DFT results

VSr2O4Cl (space group Pbcm), (010) slab, Sr-terminated, with 2 O beneath / r²SCAN / occupied surface-state energy referenced to the valence band top 0.20 eV / half the trace of the surface stress tensor (tensile positive) -0.6 N/m
elemental silicon, substitutional boron adjacent to a nickel interstitial (B_{Si}–Ni_{i}) / HSE / (0/-) defect level above the top of the valence band 0.52 eV / (0/-) defect level below the bottom of the conduction band 0.62 eV
distrontium diborate (space group P21/c), (001) slab, O-terminated, with O and B beneath / r²SCAN / Δz of surface O (positive away from the slab center) -0.85 Å
Mg3HgS4 (space group Pmn21), Co on Mg's site, site 2a at 0 0.17 0 / r²SCAN with HSE06 band edges / PL FWHM (300 K, electron capture, initial charge +1) 0.35 eV
Cu2BiLaO2S2 (space group P4mm), hydrogen interstitial (H_{i}) / r²SCAN with HSE06 band edges / (+/0) defect level above the top of the valence band 1.42 eV / (+/0) defect level below the bottom of the conduction band 0.00 eV
GaAl3N4 (space group Pm), Ga on Al's site, site 1a at 0.5 0 0.33, in the growth that favours it most / r²SCAN with HSE06 band edges / E_f(q = 0, EF = E_VBM) 0.06 eV
BaYAgSe3 (barium yttrium silver selenide) (space group Cmcm), yttrium on the barium site (YBa), at the allowed chemical potentials that minimize its formation energy / r²SCAN+rVV10 with HSE06 band edges / E_f(q = +1, EF = E_VBM) 0.40 eV / E_f(q = 0, EF = E_VBM) 2.43 eV
Y0.25Zr0.75B2 (space group P6/mmm), random alloy / r²SCAN / enthalpy of mixing 8.7 meV/atom / alloy interaction parameter 0.139 eV per shared site / volumetric mass density 5.81 g cm⁻³ / (V − V_Vegard)/V_Vegard -0.3 %